First-principles data

Y4Ag3Al (P4/mmm) / r2SCAN meta-GGA / formation energy: -0.4 eV/atom
Pt7CuBi2Sb2 (I4/mmm) / r2SCAN meta-GGA / bulk modulus: 127 GPa
SrYAuSi3 (Fmmm) / r2SCAN meta-GGA / states at the Fermi level per eV per atom of its element (Sr 4d): 0.62 / states at the Fermi level per eV per atom of its element (Y 4d): 0.92 / states at the Fermi level per eV per atom of its element (Au 5d): 0.068 / states at the Fermi level per eV per atom of its element (Si 3p): 0.15
Na3PO3S (R3c) / r2SCAN meta-GGA / hole mass (in the ab plane): 22 m_e / hole mass (along c): 2.4 m_e
SrTa2Ir2 (I4/mmm) / r2SCAN meta-GGA / nearest neighbours (Ta–Ir): 2.58 Å / nearest neighbours (Sr–Ir): 3.44 Å
NaLi2MnBr6 (P1) / r2SCAN+U+rVV10 / magnetic moment: 0.4 μB/atom
CuZnI3 (P-1) / r2SCAN+rVV10 / mean Bader basin volume (Cu): 15.1 Å³ / mean Bader basin volume (Zn): 14.9 Å³ / mean Bader basin volume (I): 43.5 Å³
Y3Rh2Ge2 (Pbcm) / r2SCAN meta-GGA / volume: 21 Å³/atom
Sc2Pt2Ga3Sn (Cm) / r2SCAN meta-GGA / permittivity at 633 nm (ε1): 2.6 / permittivity at 633 nm (ε2): 24
SrMgCr2O8 (P-3m1) / r2SCAN meta-GGA / electron density of states mass: 15 m_e / effective density of conduction states at 300 K: 1.4e+21 per cm³ / distance to the next conduction band: 0.00 eV / hole mass: 2.3 m_e / hole density of states mass: 4.0 m_e / effective density of valence states at 300 K: 2e+20 per cm³
Ti2Te2O5F5 (P21/m) / r2SCAN+U+rVV10 / calculated least direct gap: 1.11 eV / calculated band gap with spin-orbit coupling: 1.03 eV
HfIrPdGa (F-43m) / r2SCAN meta-GGA / electrons per atom (filled shells, Ga 4s): 1.1 / band centre from the Fermi level (filled shells, Ga 4s): -7.60 eV / electrons per atom (filled shells, Ga 4p): 2.4 / band centre from the Fermi level (filled shells, Ga 4p): -4.09 eV
La2Zn3Ge4 (Cmce) / r2SCAN meta-GGA / states at the Fermi level: 0.37 per eV per atom
Tl2ScNb6Cl18 (R-3) / r2SCAN meta-GGA / electrons per atom (filled shells, Tl 6s): 2.0 / band centre from the valence band top (filled shells, Tl 6s): -6.04 eV / electrons per atom (filled shells, Tl 6p): 0.5 / band centre from the valence band top (filled shells, Tl 6p): -5.45 eV / electrons per atom (filled shells, Sc 3d): 1.4 / electrons per atom (filled shells, Nb 4d): 3.7
Rb3Ac3PaSe8 (R-3m) / r2SCAN+rVV10 / nearest neighbours (Pa–Se): 2.90 Å / nearest neighbours (Ac–Se): 3.10 Å / nearest neighbours (Rb–Se): 3.47 Å
silicon monotelluride (SiTe) (C2) / r2SCAN+rVV10 / mean Bader charge (Si): 0.51 e / mean Bader charge (Te): -0.51 e
Nb3CrGa2C2 (P3m1) / r2SCAN meta-GGA / elastic constant (C11): 297 GPa / elastic constant (C12): 101 GPa / elastic constant (C13): 125 GPa / elastic constant (C33): 274 GPa / elastic constant (C44): 120 GPa / elastic constant (C14): 10.1 GPa
KMnBr2F (P4/mmm) / r2SCAN+U+rVV10 / electron mass (in the ab plane): 0.32 m_e / electron mass (along c): 0.58 m_e
BiMgTiO5 (P21/c) / r2SCAN meta-GGA / electrons per atom (filled shells, Bi 6s): 1.5 / band centre from the Fermi level (filled shells, Bi 6s): -8.69 eV / electrons per atom (filled shells, Bi 6p): 1.2 / band centre from the Fermi level (filled shells, Bi 6p): -4.61 eV / electrons per atom (filled shells, Ti 3d): 2.0 / band centre from the Fermi level (filled shells, Ti 3d): -3.53 eV
Th2Cu4GaSi3 (P-4m2) / r2SCAN meta-GGA / permittivity at 633 nm (ε1): 5.5 / permittivity at 633 nm (ε2): 23
MgIn (Pmma) / r2SCAN meta-GGA / plasma frequency: 8.49 eV / rms Fermi velocity: 13.5 ×10⁵ m/s / resistivity times mean free path: 9.81 ×10⁻¹⁶ Ω m² / lowest plasma frequency: 8.19 eV / highest plasma frequency: 8.69 eV / resistivity times mean free path along best axis: 9.42 ×10⁻¹⁶ Ω m²
LaIrPdSn2 (P4/nmm) / r2SCAN meta-GGA / nearest neighbours (Pd–Sn): 2.61 Å / nearest neighbours (Ir–Sn): 2.65 Å / nearest neighbours (La–Sn): 3.39 Å
LiCa2C3H (P4/mbm) / r2SCAN meta-GGA / distance to the next valence band: 1.90 eV
K4MnNp3S8 (R-3m) / r2SCAN+rVV10 / calculated band gap with spin-orbit coupling: 0.00 eV